AlMnFrF6 [Imma] was studied in r²SCAN+U, where its total magnetic moment per atom equals 0.00 μ_B/atom.

ScTi3Ni4 [R-3m] was studied in r2SCAN, where its total magnetic moment per atom equals 0.14 μ_B/atom.

Within r2SCAN, Au3Pd2Mn [Fddd] is found to have a total magnetic moment per atom of 0.00 μ_B/atom.

RhBaF6 [R-3] was studied in r2SCAN, where its total magnetic moment per atom equals 0.12 μ_B/atom.

BaMo3B4O12 [C2] was studied in r²SCAN+U, where its total magnetic moment per atom equals 0.00 μ_B/atom.

Within r2SCAN, Al4Co5Cr [P4/mmm] is found to have a total magnetic moment per atom of 0.37 μ_B/atom.

CsEu(CO3)2 [C2/c] was studied in r2SCAN, where its total magnetic moment per atom equals 0.60 μ_B/atom.

Ra2CuCl6 [P21/c] was studied in r²SCAN+rVV10, where its total magnetic moment per atom equals 0.11 μ_B/atom.